Computed values

With HSE, we obtain for a defect pair of an interstitial Na atom and a Mg substitutional on Si (Naᵢ–Mg_{Si}) in α-quartz SiO₂ (space group #154) (remark: the host may rearrange around Mg_Si–Na_i(+1)) a transition level above valence band (+1/0) of 1.78 eV and a transition level below conduction band (+1/0) of 6.00 eV.
Calculations on a vacancy on the O sublattice (V_{O}) in monoclinic Sn₃O₄ (space group #14) (atomic position 4e: 0.23, 0.68, 0.5) with HSE (remark: further charges may be stable) yield a transition level above valence band (+2/0) of 0.88 eV, a transition level below conduction band (+2/0) of 1.63 eV, a transition level above valence band (0/-1) of 2.21 eV and a transition level below conduction band (0/-1) of 0.30 eV.
Calculations on a N substitutional on O (N_{O}) in rhombohedral Ba₂MgB₆O₁₂ (space group #148) (18f lattice site located at 0.05, 0.22, 0.41) with DD-RSH-CAM yield a transition level above valence band (+1/0) of 1.77 eV, a transition level below conduction band (+1/0) of 7.71 eV, a transition level above valence band (0/-1) of 4.24 eV and a transition level below conduction band (0/-1) of 5.24 eV.
Calculations on Ba vacancy in BaGaSnH (space group P3m1) with r2SCAN with HSE06 band edges yield a transition level above valence band (0/-2) of 0.13 eV and a transition level below conduction band (0/-2) of 0.69 eV.